AuPd<sub>4</sub>Ba<sub>2</sub>Sb<sub>3</sub> (space group P-4m2); PBEsol; enthalpy of formation: -0.75 eV atom⁻¹
Ni<sub>2</sub>Se<sub>3</sub> (space group Cmcm); vdW-DF-cx (remark: doubtful: it includes the strain energy of another functional's geometry); enthalpy of formation: -0.05 eV atom⁻¹